Computed values

Cu2HfSe3 in P21/m was studied in r2SCAN+D3(BJ) (remark: doubtful), where its orientationally averaged effective hole mass (harmonic average) equals 0.780 mₑ.
An ultrathin sheet of N2S3Cl2 (thiodithiazyl dichloride) in P21 (3L) was studied in HSE06+D3 (remark: doubtful), where its electron affinity χ equals 4.1 eV.
Within optPBE-vdW, the (110) surface of Co5InAl4 in P4/mmm (8.0 Å film) (remark: doubtful: it includes the strain energy of another functional's geometry) is found to have a specific surface energy of 1.9 J m⁻².
Ta3TiV6W2 in R3m was studied in PET-OMAD-S (machine-learned potential), where its shear modulus (VRH average) equals 53.57 GPa, its polycrystalline Young's modulus (Hill) equals 146.8 GPa, its highest zone-center phonon frequency of the computed cell equals 391.8 1/cm, its ΔE_mix vs. R-3m Ta2V3W and R-3m Ti2V3W equals 1.646 meV/atom, its Poisson's ratio (Hill) equals 0.370 and its vL (polycrystal) equals 4.737 km/s.
WRu3Si2 in P4/mmm was studied in GGA-PBEsol, where its density of states within about 0.4 eV of the Fermi energy equals 0.417 states/eV per atom, its shear modulus (VRH average) equals 141.0 GPa, its polycrystalline Young's modulus (Hill) equals 365.9 GPa, its single-crystal elastic constant C11 equals 559.4 GPa, its single-crystal elastic constant C12 equals 140.8 GPa and its single-crystal elastic constant C13 equals 206.5 GPa.
A (110) slab of ScHfCoZn in P4mm (6.7 Å slab) was studied in PET-OMat-S (machine-learned potential), where its specific surface energy equals 1.4 J m⁻².
Within GGA-PBEsol, the (11-20) surface of ZnHfN2 in R-3m (6.6 Å film) is found to have an electron affinity χ of 2.8 eV.
A (11-20) slab of SrHfB2C2 in P-3m1 (5.9 Å slab) was studied in r²SCAN, where its workfunction equals 2.3 eV.
The (110) surface of CdS in P42/mnm (7.5 Å film) was studied in MACE-MPA-0 (machine-learned potential), where its specific surface energy equals 0.9 J m⁻².
Gold replacing copper in CoAg2Cu in Cm (1 of 9 replaced) was studied in r2SCAN+rVV10, where its density of states within about 0.4 eV of the Fermi energy equals 0.437 states/eV per atom, its near-EF spin polarization equals -36.65 %, its net spin magnetization integrated over the cell equals 17.13 μ_B and its highest spin magnetic moment among all atomic sites equals 2.071 μ_B.
Within vdW-DF2, Cd substituting for Mn in Mn2CoPtNi2Al2 in P-4m2 (1 in 8) is found to have a density of states within about 0.4 eV of the Fermi energy of 0.565 states/eV per atom, a near-EF spin polarization of 0.58 %, a net spin magnetization integrated over the cell of 28.61 μ_B and a highest spin magnetic moment among all atomic sites of 3.092 μ_B.
Within r2SCAN+D3(BJ), a sheet of Cu2MoBr6 in R-3 (2 layers) is found to have a cleavage energy of 0.3 J m⁻².
Within r²SCAN, TaVGa in Imma is found to have an a-axis length of 4.941 Å, a length of lattice vector b of 5.054 Å, a lattice constant c of 7.252 Å, a density of 11.06 g/cm^3, a ⟨dNN⟩ of 2.639 Å and an average nearest-neighbor distance around Ga (CN = 6) of 2.530 Å.
Within MACE-MPA-0 (machine-learned potential), Te substituting for P in W3P in C2 (1 in 8) is found to have a ΔE_sub of 4.1 eV.
Within MS-PBEl, a (100) slab of YScSb in P4/nmm (4.3 Å slab) is found to have a workfunction of 3.3 eV.
Cobalt replacing rhodium in Y3RhZn2 in P4/mmm (1 of 4 replaced) was studied in PBEsol+SOC, where its density of states within about 0.4 eV of the Fermi energy equals 0.748 states/eV per atom, its net spin magnetization integrated over the cell equals 0.440 μ_B, its highest spin magnetic moment among all atomic sites equals 0.797 μ_B and its maximum magnitude of the site-projected orbital moment equals 0.069 μ_B.
Within HSE06+D3, an ultrathin sheet of PbZnTe2 in P3m1 (thickness 1 layer) is found to have an electron effective mass m* of 0.14 mₑ.
Platinum replacing copper in CoNiCuAl2 in P3m1 (1 of 6 replaced) was studied in BLYP, where its density of states within about 0.4 eV of the Fermi energy equals 0.603 states/eV per atom.
A (010) slab of BaAuSbTe3 in P21/m (4.4 Å slab) was studied in r²SCAN, where its ionization potential (IP) equals 4.7 eV.
A sheet of InTe in R-3m (1 layer) was studied in vdW-DF2, where its cleavage energy equals 0.2 J m⁻².
Within r²SCAN, InAl3Sb4 in R3m is found to have a theoretical band-gap energy of 1.1 eV.
Within GGA-PBEsol, Cl substituting for F in Na2SnF6 in P-31m (1 in 36) is found to have a ΔE_sub of 2.4 eV.
A (010) slab of YWN3 in Ama2 (14.5 Å slab) was studied in optPBE-vdW, where its electron affinity χ equals 3.4 eV.
Mn2FePtNi2 in P4mm was studied in PET-OMat-S (machine-learned potential), where its E_f equals -0.1 eV per atom.
An ultrathin sheet of SbAt3 in R-3 (thickness 1 layer) was studied in v2-sregTM, where its electron effective mass m* equals 0.25 mₑ.
Within HSE, a (11-20)-cut slab of PbTe (lead telluride) (ca. 11 Å thick, outermost lead exchanged for germanium) is found to have an ionization potential (IP) of 4.8 eV.
Within r²SCAN, a neutral sulfur-site vacancy (site 1 of 2) in Cd3STe2 in P3m1 (relative to the pure elements, supercell of 48 atoms) is found to have an energy of formation of 2.8 eV.
Within PET-OMat-S+D3(BJ) (machine-learned potential), CuIn2AsTe2 in F222 is found to have an average volume per atom of 29 Å3/atom.
Within r²SCAN, the (110) surface of Zr2NbPd in P4/mmm (7.1 Å film) is found to have a specific surface energy of 2.0 J m⁻².
Within r²SCAN, the (110) surface of AuO in I41/a (4.8 Å film) is found to have a specific surface energy of 1.0 J m⁻².
Sr4In3AuN4 in I4mm was studied in HSE (remark: doubtful: it includes the strain energy of another functional's geometry), where its E_f equals -0.4 eV per atom.
Co2Cu2Ni in C2/m was studied in MS-PBEl (remark: doubtful: it includes the strain energy of another functional's geometry), where its E_f equals 0.1 eV per atom.